Calculated properties

At the transition-state theory on HSE06-D3(BJ)//r²SCAN+rVV10 (no better than guessing on published processes) level, the initial uptake of SiH4 with no inhibitor on unpassivated Ge(100) with a p(2×2) asymmetric-dimer structure compared to a-SiO<sub>2</sub> with 4.1 OH sites per square nanometer (p<sub>precursor</sub> = 10 Pa) (remark: r2SCAN+rVV10 missed its lab check on sticking probabilities; first steps on ideal surfaces, not a film's selectivity; one patch of a glass that a learned potential made; the slab has a lower form; this approach missed its lab check on selectivity) shows a log10 of the ratio of the uptake rate on bare Ge to that on SiO<sub>2</sub> at 400 °C of 8.2.